Relaxed structures from a DFT study of interstitial H at the As core of the perfect 60° dislocation in GaAs (F-43m)

They can include metastable forms and reference structures, such as a clean host or a free molecule. Learned potentials proposed many of the starting structures, and made any amorphous part.

The defect in the dipole's cell (As288Ga288H, net moment 1 μB), relaxed in r2SCAN:
577
Lattice="18.9511 -19.7375 -0.8986 22.6495 19.7375 0.508 0 0 16.0337" pbc="T T T"
As 24.82 -0.433 -0.23
As 23.014 -3.711 0.01
Ga 18.338 -2.877 0
Ga 25.32 -2.87 0.01
Ga 23.181 -6.174 0.14
As 16.098 -3.749 0.088
As 11.144 -0.69 0.063
As 20.654 -16.863 0.204
Ga 23.036 -16.038 0.198
As 23.198 -13.571 0.233
As 25.611 -10.282 0.23
Ga 20.929 -9.455 0.221
As 20.873 -6.995 0.163
As 27.957 -6.917 0.206
Ga 16.265 -6.194 0.227
As 30.337 -3.432 0.182
Ga 16.126 -16.033 0.264
As 16.278 -13.578 0.325
Ga 25.56 -12.772 0.251
Ga 18.581 -12.74 0.264
As 18.624 -10.285 0.266
Ga 27.954 -9.432 0.273
Ga 30.298 -5.983 0.277
Ga 14.066 -9.479 0.387
As 14.007 -7.053 0.394
As 11.783 -10.288 0.511
Ga 11.612 -3.073 0.457
Ga 32.873 -2.734 0.494
Ga 9.463 -6.389 0.621
As 7.151 -7.062 0.721
As 9.432 -3.996 0.734
As 40.422 -0.436 0.659
As 33.511 -0.316 0.728
Ga 35.915 0.446 0.682
As 36.467 2.87 0.834
Ga 5.032 -3.026 0.862
As 5.356 -0.617 1.03
H 6.864 -0.515 0.985
Ga 1.184 0.445 1.041
Ga 32.138 3.964 1.008
Ga 34.444 7.041 0.96
As 9.023 2.918 1.147
As 32.132 6.355 1.061
Ga 9.337 0.524 1.191
As 29.901 3.111 1.154
Ga 27.563 7.07 1.246
Ga 29.811 10.267 1.164
Ga 11.476 3.618 1.302
As 11.376 6.109 1.262
Ga 13.705 6.985 1.338
As 13.679 9.485 1.28
As 27.519 9.49 1.259
Ga 25.288 13.527 1.338
Ga 25.451 3.738 1.413
As 18.411 6.151 1.413
As 25.315 6.183 1.354
Ga 20.715 6.975 1.407
As 20.661 9.433 1.378
Ga 16.02 10.295 1.353
Ga 22.961 10.258 1.352
As 22.992 12.708 1.379
As 16.068 12.775 1.356
Ga 18.424 13.565 1.397
As 25.392 15.965 1.416
As 16.267 2.844 1.474
As 23.215 2.858 1.507
Ga 18.571 3.688 1.499
As 18.616 16.027 1.456
Ga 20.983 16.866 1.464
As 14.427 -0.525 1.563
As 21.362 -0.442 1.75
Ga 16.676 0.396 1.666
Ga 23.619 0.418 1.732
As 28.273 -0.357 1.774
As 19.517 -3.717 2.025
Ga 21.795 -2.883 1.985
Ga 30.275 0.892 2.046
As 26.602 -3.655 2.058
Ga 14.93 -2.926 2.068
Ga 28.949 -2.765 2.119
Ga 19.542 -16.023 2.217
Ga 22.044 -12.74 2.236
As 22.095 -10.274 2.227
Ga 24.425 -9.456 2.223
As 17.419 -7.012 2.23
As 24.389 -6.981 2.16
Ga 19.698 -6.173 2.159
Ga 26.714 -6.133 2.185
As 17.206 -16.881 2.254
As 19.713 -13.565 2.259
Ga 15.181 -12.729 2.344
As 29.123 -10.299 2.3
Ga 17.483 -9.46 2.276
As 31.476 -6.876 2.312
As 15.198 -10.292 2.375
Ga 12.865 -6.268 2.417
As 12.748 -3.846 2.43
Ga 10.637 -9.524 2.539
Ga 33.854 -6.113 2.456
As 34.014 -3.633 2.505
As 10.608 -7.122 2.6
Ga 36.445 -2.858 2.568
As 36.973 -0.429 2.676
Ga 39.348 0.424 2.672
Ga 6.072 -6.223 2.756
As 6.142 -3.786 2.845
Ga 8.446 -3.099 2.776
Ga 32.57 0.723 2.774
Ga 35.463 3.787 2.858
As 35.541 6.211 2.942
As 2.249 -0.417 3.046
As 33.173 3.081 2.979
Ga 4.625 0.433 3.117
As 5.242 2.844 3.084
Ga 30.997 7.109 3.09
As 30.965 9.512 3.146
As 9.089 -0.739 3.198
Ga 7.702 3.619 3.158
Ga 28.766 3.903 3.175
As 7.778 6.112 3.159
As 28.718 6.311 3.233
Ga 10.155 6.92 3.249
As 12.696 2.731 3.332
As 24.112 9.451 3.349
Ga 12.495 10.337 3.267
Ga 26.394 10.298 3.281
As 26.42 12.734 3.326
As 26.601 2.912 3.422
Ga 15.016 3.649 3.444
As 14.896 6.135 3.366
As 21.887 6.157 3.416
Ga 17.221 6.973 3.406
Ga 24.166 7.001 3.364
As 17.184 9.449 3.366
Ga 19.511 10.264 3.384
As 19.564 12.73 3.4
Ga 21.889 13.56 3.397
Ga 24.402 16.882 3.45
Ga 13.142 0.249 3.462
As 19.774 2.857 3.527
Ga 22.048 3.701 3.497
As 22.074 16.02 3.463
As 17.893 -0.444 3.719
Ga 20.158 0.41 3.712
Ga 27.044 0.494 3.726
As 24.82 -0.433 3.778
As 23.013 -3.711 4.018
Ga 18.334 -2.879 4.007
Ga 25.319 -2.87 4.019
Ga 23.18 -6.174 4.148
As 16.094 -3.749 4.096
As 20.658 -16.863 4.208
Ga 23.045 -16.037 4.201
As 23.199 -13.569 4.236
As 25.61 -10.277 4.237
Ga 20.929 -9.456 4.229
As 20.873 -6.995 4.171
As 27.956 -6.914 4.216
Ga 16.265 -6.193 4.233
As 30.337 -3.432 4.192
Ga 16.126 -16.032 4.272
As 16.278 -13.578 4.333
Ga 25.561 -12.767 4.259
Ga 18.581 -12.74 4.271
As 18.623 -10.284 4.275
Ga 27.953 -9.428 4.285
Ga 30.298 -5.981 4.287
Ga 14.068 -9.481 4.396
As 14.009 -7.056 4.404
As 11.784 -10.289 4.519
Ga 11.648 -3.04 4.466
Ga 32.873 -2.734 4.503
As 11.172 -0.669 4.477
Ga 9.465 -6.371 4.631
As 7.157 -7.06 4.736
As 9.456 -3.982 4.748
As 40.417 -0.435 4.669
As 33.511 -0.316 4.736
Ga 35.915 0.447 4.69
As 36.467 2.87 4.842
Ga 5.157 -2.875 4.883
Ga 32.139 3.964 5.016
Ga 34.444 7.041 4.968
As 5.722 -0.457 5.084
Ga 1.179 0.443 5.056
Ga 8.128 0.383 5.124
As 32.133 6.354 5.07
As 8.848 2.766 5.173
As 29.902 3.112 5.162
Ga 29.813 10.269 5.173
Ga 11.39 3.478 5.299
As 11.327 6.02 5.269
Ga 13.665 6.938 5.345
Ga 27.564 7.071 5.255
As 13.662 9.454 5.289
As 27.521 9.49 5.269
Ga 25.324 13.58 5.347
Ga 25.452 3.738 5.421
As 18.415 6.154 5.423
As 25.316 6.183 5.364
Ga 20.72 6.982 5.416
As 20.671 9.443 5.387
Ga 16.006 10.278 5.361
Ga 22.974 10.277 5.361
As 23.022 12.734 5.388
As 16.061 12.764 5.365
Ga 18.418 13.559 5.407
As 25.491 16.034 5.427
As 16.268 2.84 5.486
As 23.215 2.858 5.516
Ga 18.569 3.69 5.508
As 18.611 16.023 5.467
Ga 20.978 16.865 5.478
As 14.453 -0.536 5.566
Ga 16.684 0.392 5.684
Ga 23.618 0.418 5.74
As 21.36 -0.443 5.757
As 28.272 -0.356 5.781
As 19.515 -3.718 6.034
Ga 21.793 -2.884 5.993
As 26.601 -3.655 6.067
Ga 14.931 -2.926 6.087
Ga 28.948 -2.765 6.127
Ga 30.275 0.893 6.054
Ga 19.544 -16.022 6.223
Ga 22.045 -12.741 6.244
As 22.095 -10.275 6.234
Ga 24.424 -9.455 6.232
As 17.417 -7.011 6.238
As 24.387 -6.98 6.169
Ga 19.697 -6.173 6.168
Ga 26.713 -6.132 6.195
As 17.207 -16.88 6.261
As 19.713 -13.564 6.267
As 29.12 -10.311 6.306
Ga 17.482 -9.459 6.285
As 31.474 -6.882 6.32
Ga 15.182 -12.728 6.353
As 15.198 -10.292 6.386
Ga 12.871 -6.275 6.433
As 12.755 -3.864 6.437
Ga 10.637 -9.522 6.546
Ga 33.85 -6.117 6.464
As 34.011 -3.635 6.513
As 10.61 -7.122 6.605
Ga 36.441 -2.859 6.577
As 36.971 -0.429 6.684
Ga 39.345 0.425 6.68
Ga 6.067 -6.218 6.762
Ga 8.449 -3.096 6.802
Ga 32.569 0.723 6.782
As 6.151 -3.785 6.862
Ga 35.464 3.787 6.867
As 2.266 -0.417 7.045
As 33.174 3.08 6.988
As 35.541 6.212 6.951
As 9.047 -0.731 7.112
Ga 4.642 0.434 7.077
As 5.21 2.859 7.111
Ga 30.997 7.109 7.098
Ga 7.651 3.635 7.162
Ga 28.766 3.902 7.183
As 7.764 6.12 7.174
As 28.719 6.31 7.242
As 30.966 9.511 7.154
As 12.682 2.71 7.334
Ga 10.144 6.902 7.252
Ga 12.489 10.329 7.273
Ga 26.393 10.301 7.289
As 26.42 12.737 7.335
Ga 13.146 0.238 7.45
As 26.602 2.911 7.43
Ga 15.001 3.644 7.445
As 14.886 6.127 7.371
As 21.888 6.158 7.424
Ga 17.214 6.97 7.412
Ga 24.166 7.003 7.372
As 17.182 9.446 7.373
As 24.113 9.453 7.357
Ga 19.51 10.265 7.391
As 19.568 12.73 7.406
Ga 21.895 13.564 7.402
Ga 24.42 16.888 7.446
As 19.774 2.857 7.535
Ga 22.048 3.702 7.505
As 22.088 16.022 7.465
As 17.901 -0.445 7.732
Ga 20.162 0.41 7.724
Ga 27.044 0.494 7.735
As 24.819 -0.433 7.786
As 23.012 -3.711 8.027
Ga 18.335 -2.88 8.019
Ga 25.318 -2.87 8.027
As 16.096 -3.751 8.11
As 20.647 -16.862 8.221
Ga 23.024 -16.028 8.219
As 25.607 -10.274 8.249
Ga 20.929 -9.458 8.239
As 20.872 -6.996 8.18
As 27.955 -6.918 8.223
Ga 16.265 -6.192 8.244
Ga 23.179 -6.175 8.158
As 30.335 -3.434 8.199
Ga 16.129 -16.031 8.281
As 16.279 -13.576 8.343
As 23.193 -13.563 8.251
Ga 25.554 -12.762 8.273
Ga 18.583 -12.74 8.281
As 18.623 -10.283 8.285
Ga 27.952 -9.434 8.29
Ga 30.297 -5.985 8.293
Ga 14.068 -9.482 8.408
As 14.011 -7.06 8.419
As 11.135 -0.638 8.419
As 11.783 -10.287 8.528
Ga 11.638 -3.014 8.451
Ga 32.87 -2.735 8.511
Ga 9.469 -6.374 8.638
As 7.159 -7.058 8.739
As 40.422 -0.435 8.672
As 33.507 -0.316 8.745
Ga 35.911 0.448 8.697
As 9.465 -3.991 8.759
Ga 5.154 -2.864 8.888
As 36.469 2.871 8.85
Ga 32.139 3.962 9.024
Ga 34.444 7.043 8.977
As 5.699 -0.448 9.078
Ga 8.117 0.338 9.079
Ga 1.188 0.441 9.053
As 32.133 6.353 9.077
As 8.826 2.743 9.156
As 29.902 3.109 9.171
Ga 29.813 10.272 9.18
Ga 11.363 3.461 9.293
As 11.321 6.008 9.273
Ga 27.564 7.072 9.263
As 13.659 9.449 9.296
As 27.521 9.492 9.276
Ga 25.453 3.739 9.429
As 18.412 6.153 9.429
As 25.317 6.184 9.371
Ga 13.658 6.931 9.351
Ga 20.717 6.982 9.423
As 20.67 9.443 9.394
Ga 16.004 10.275 9.368
Ga 22.973 10.278 9.368
As 23.021 12.735 9.395
As 16.06 12.762 9.371
Ga 18.419 13.559 9.412
Ga 25.323 13.583 9.355
As 25.491 16.036 9.432
As 16.262 2.838 9.488
As 23.217 2.858 9.523
Ga 18.565 3.688 9.514
As 18.614 16.023 9.471
Ga 20.983 16.865 9.478
As 14.446 -0.538 9.572
Ga 16.678 0.391 9.687
Ga 23.621 0.418 9.749
As 21.364 -0.442 9.767
As 28.272 -0.357 9.79
As 19.516 -3.718 10.044
Ga 21.794 -2.883 10.003
As 26.601 -3.656 10.074
Ga 14.925 -2.924 10.097
Ga 28.948 -2.766 10.135
Ga 30.275 0.891 10.065
Ga 19.543 -16.023 10.236
As 22.095 -10.275 10.247
Ga 24.424 -9.457 10.245
As 24.387 -6.981 10.179
Ga 19.698 -6.173 10.178
Ga 26.713 -6.134 10.202
As 17.206 -16.881 10.272
As 19.713 -13.565 10.279
Ga 22.044 -12.741 10.259
As 29.12 -10.314 10.313
Ga 17.482 -9.457 10.295
As 17.416 -7.009 10.25
As 31.473 -6.884 10.327
Ga 15.182 -12.728 10.364
As 15.198 -10.292 10.398
Ga 12.864 -6.26 10.437
As 12.74 -3.845 10.437
Ga 33.85 -6.118 10.47
As 34.011 -3.636 10.519
Ga 10.637 -9.522 10.556
As 10.608 -7.121 10.617
Ga 36.441 -2.86 10.58
As 36.968 -0.43 10.689
Ga 39.341 0.424 10.681
Ga 6.065 -6.22 10.765
Ga 8.444 -3.101 10.799
Ga 32.57 0.723 10.792
As 6.146 -3.789 10.863
Ga 35.464 3.787 10.875
As 33.174 3.081 10.997
As 35.541 6.212 10.959
As 9.035 -0.735 11.089
As 2.253 -0.419 11.052
Ga 4.626 0.431 11.069
As 5.207 2.854 11.117
Ga 30.998 7.108 11.105
Ga 7.652 3.622 11.15
Ga 28.767 3.902 11.191
As 7.765 6.111 11.18
As 28.719 6.31 11.249
As 30.966 9.509 11.16
As 12.682 2.715 11.332
Ga 10.143 6.897 11.254
Ga 12.489 10.327 11.279
Ga 26.392 10.299 11.295
As 26.418 12.735 11.341
Ga 13.136 0.246 11.445
As 26.602 2.911 11.438
Ga 15.002 3.646 11.448
As 14.887 6.129 11.377
As 21.888 6.158 11.43
Ga 17.215 6.971 11.419
Ga 24.166 7.003 11.378
As 17.182 9.446 11.38
As 24.112 9.452 11.364
Ga 19.509 10.264 11.398
As 19.566 12.729 11.413
Ga 21.892 13.562 11.408
Ga 24.412 16.886 11.447
As 19.776 2.857 11.54
Ga 22.049 3.702 11.511
As 22.082 16.021 11.471
As 17.903 -0.444 11.735
Ga 20.165 0.411 11.731
Ga 27.045 0.493 11.743
As 24.82 -0.433 11.796
As 23.014 -3.711 12.036
Ga 18.333 -2.878 12.027
Ga 25.32 -2.87 12.036
As 16.09 -3.743 12.122
As 20.654 -16.866 12.233
Ga 23.042 -16.038 12.235
Ga 20.928 -9.456 12.248
As 20.873 -6.995 12.189
As 27.956 -6.917 12.23
Ga 23.18 -6.174 12.167
As 30.336 -3.433 12.207
Ga 16.126 -16.034 12.29
As 23.198 -13.571 12.264
Ga 25.562 -12.774 12.283
Ga 18.581 -12.74 12.29
As 18.623 -10.284 12.293
As 25.611 -10.283 12.259
Ga 27.953 -9.432 12.296
Ga 16.262 -6.186 12.255
Ga 30.298 -5.983 12.3
As 16.279 -13.579 12.352
Ga 14.066 -9.474 12.417
As 14.005 -7.048 12.425
As 11.115 -0.624 12.399
As 11.784 -10.288 12.537
Ga 11.623 -2.999 12.455
Ga 32.873 -2.735 12.519
Ga 9.463 -6.37 12.647
As 7.156 -7.065 12.741
As 40.406 -0.437 12.676
Ga 35.916 0.446 12.706
As 9.451 -3.983 12.77
As 33.511 -0.317 12.754
Ga 5.138 -2.881 12.885
As 36.467 2.87 12.859
Ga 32.139 3.964 13.033
Ga 34.444 7.042 12.986
As 5.688 -0.466 13.061
Ga 8.107 0.325 13.056
Ga 1.163 0.442 13.05
As 8.842 2.725 13.142
As 32.133 6.355 13.086
As 29.902 3.111 13.18
Ga 29.813 10.265 13.185
Ga 11.373 3.467 13.291
As 11.326 6.013 13.28
Ga 27.563 7.069 13.27
As 13.661 9.453 13.303
As 27.52 9.488 13.282
Ga 25.452 3.737 13.437
As 18.416 6.155 13.434
As 25.316 6.182 13.379
Ga 13.664 6.936 13.358
Ga 20.72 6.982 13.43
As 20.67 9.442 13.401
Ga 16.006 10.277 13.376
Ga 22.972 10.275 13.375
As 23.017 12.731 13.402
As 16.059 12.763 13.379
Ga 18.417 13.558 13.419
Ga 25.317 13.575 13.361
As 25.477 16.027 13.435
As 16.272 2.844 13.489
As 23.215 2.857 13.531
Ga 18.573 3.691 13.518
As 18.608 16.022 13.478
Ga 20.974 16.863 13.482
As 14.445 -0.521 13.577
Ga 16.686 0.394 13.689
As 21.362 -0.442 13.776
As 28.273 -0.357 13.799
Ga 23.619 0.418 13.758
Ga 21.795 -2.883 14.01
As 19.517 -3.717 14.051
As 26.603 -3.656 14.083
Ga 14.926 -2.91 14.111
Ga 28.949 -2.766 14.144
Ga 30.276 0.893 14.071
Ga 19.541 -16.024 14.242
As 24.389 -6.981 14.186
Ga 19.698 -6.172 14.186
Ga 26.714 -6.134 14.21
As 17.205 -16.882 14.281
As 19.713 -13.566 14.286
Ga 22.043 -12.74 14.265
As 22.095 -10.274 14.254
As 29.123 -10.305 14.319
Ga 17.482 -9.458 14.302
Ga 24.425 -9.457 14.25
As 17.418 -7.011 14.256
As 31.475 -6.878 14.335
Ga 15.181 -12.728 14.37
As 15.198 -10.292 14.403
Ga 12.862 -6.252 14.446
As 12.736 -3.828 14.442
Ga 33.853 -6.114 14.479
As 34.013 -3.634 14.529
Ga 10.637 -9.522 14.563
As 10.608 -7.12 14.622
Ga 36.445 -2.859 14.592
As 36.973 -0.429 14.701
Ga 39.347 0.423 14.696
Ga 6.056 -6.248 14.766
Ga 8.402 -3.126 14.809
Ga 32.571 0.723 14.799
As 6.108 -3.821 14.867
Ga 35.463 3.786 14.884
As 2.222 -0.421 15.047
Ga 4.583 0.429 15.014
As 33.173 3.081 15.005
As 35.54 6.211 14.968
As 8.852 -0.73 15.13
As 5.234 2.832 15.138
Ga 7.695 3.596 15.139
Ga 30.997 7.11 15.114
Ga 28.766 3.903 15.2
As 7.779 6.095 15.195
As 30.965 9.513 15.17
As 28.718 6.312 15.258
Ga 10.154 6.912 15.259
Ga 12.494 10.335 15.286
Ga 26.387 10.287 15.302
As 26.406 12.72 15.348
As 12.706 2.781 15.356
As 26.601 2.911 15.447
As 14.901 6.148 15.386
As 21.885 6.155 15.44
Ga 17.227 6.979 15.425
Ga 24.163 6.997 15.387
As 24.107 9.445 15.372
As 17.186 9.453 15.389
Ga 19.512 10.266 15.405
As 19.564 12.73 15.421
Ga 21.888 13.559 15.415
Ga 24.397 16.878 15.447
Ga 13.25 0.359 15.481
As 19.773 2.857 15.55
Ga 15.039 3.669 15.454
Ga 22.047 3.7 15.52
As 22.07 16.019 15.476
As 17.896 -0.444 15.745
Ga 20.16 0.411 15.74
Ga 27.045 0.494 15.752
